First-principles data

According to DFT-r2SCAN, a (110) thin film of Ti<sub>2</sub>NbSb (~10 Å thick, indexed on the ordered crystal's axes, outermost Sb replaced by As) has a work function Φ of 4.13 eV.
According to DFT-r2SCAN, a (110)-oriented Ta<sub>4</sub>Nb<sub>2</sub>C<sub>5</sub> surface [No. 12] (9.0 Å thick layer) has an electronic DOS in a window of about ±0.2 eV centered on the Fermi energy of 0.465 states/eV per atom.
At the DFT-r2SCAN level, a neutral La interstitial in La3CuO6 [Cmc21] (40-atom cell) shows a maximum displacement of a host atom from its unrelaxed position of 1.257 Å.
At the DFT-PBEsol level, a neutral Mo vacancy defect (next to 9 Mo and 5 Ta) in TaMo [No. 99] (calculated in a cell of 24 atoms) shows an electronic DOS in a window of about ±0.4 eV centered on the Fermi energy of 0.859 states/eV per atom.
At the optB88-vdW level, Se replacing Te (4-fold site) in PdTe<sub>4</sub> [No. 53] (substitution level 1/32) shows an electronic DOS in a window of about ±0.4 eV centered on the Fermi energy of 0.503 states/eV per atom.
At the DFT-r2SCAN level, a (110)-oriented Mn<sub>2</sub>Zn<sub>5</sub> surface [No. 15] (8.6 Å thick layer) (remark: not the ground state) shows a mean nearest-neighbour (NN) spacing of 2.613 Å, a slab thickness between the outermost nuclei of 8.116 Å and a shortest interatomic contact of 2.573 Å.
According to DFT-r2SCAN, ErFe2B2(1 0 0) surface [I4/mmm, tetragonal] (slab thickness = 7.1 Å) has an E<sub>surf</sub> of 1.95 J/m^2.
As measured, Sc2CdS4 (Fd-3m) has an optical gap of 2.3 eV (spinel, optical absorption). According to DFT-r2SCAN, Sc<sub>2</sub>CdS<sub>4</sub> [No. 227] has a computed band gap E<sub>g</sub> of 1.37 eV.